When Cu(O<sub>2</sub>)F in C222<sub>1</sub> is calculated with r²SCAN+rVV10, the shear modulus μ is 37.1 GPa, the modulus of elasticity in tension is 95.3 GPa, the Poisson ratio is 0.29, the crystallographic density D<sub>x</sub> is 4.66 g/cm^3, the bulk modulus B is 56.7 GPa and the A<sub>U</sub> is 5.8.